DFT results

Hg5Cd3Te8 (R3m) by HSE06 -> calculated bandgap energy 0.32 eV